Calculated properties

At the GGA-PBEsol level, Ni3SeS (space group R3, no. 146) shows a shear modulus of 57 GPa and a Young's modulus of 151 GPa.
According to r²SCAN, Mg9In2O12 (space group P-3m1) has a shear modulus of 100 GPa and a Young's modulus of 247 GPa.